{"compound": "LaAlO₃ in non-crystalline form", "system": "reaction Al-O + NH3 → Al-NH2 + H-O of one molecule with one Al-O bond, single site picked for low TS energy, d(Al–O) = 1.78 Å, attacked Al coordination 4 O, leaving O coordination 2 Al + 2 La, angles to the bond at that O = 99°, 109°, 136°", "method": "transition-state theory on r2SCAN+rVV10", "remark": "not checked against measurements; a learned potential made the glass; other bonds change too; no tunnelling or back reaction", "log10 of the frequency factor in s⁻¹ at 25 °C, zero-point term included": 15.2, "log10 of the frequency factor in s⁻¹ at 400 °C, zero-point term included": 14.0, "log10 of the frequency factor in s⁻¹ at 900 °C, zero-point term included": 13.6}